Calculated properties

HSE06 run on β-silicon carbide, Pt_Si center, spin-3/2 defect in the -1 charge state, nearly tetrahedral (Td) symmetry, 3C host finished: total spin population on the C atoms = 1.53 electrons, total spin population on the Pt atoms = 0.92 electrons, total spin population on the Si atoms = 0.54 electrons
HSE06 run on carbon (space group Fd-3m), (Ge_C–C_i) defect complex, q = -1, S = 1/2, approximate Cs symmetry finished: total spin population on the C atoms = 1.00 electrons, total spin population on the Ge atoms = 0.00 electrons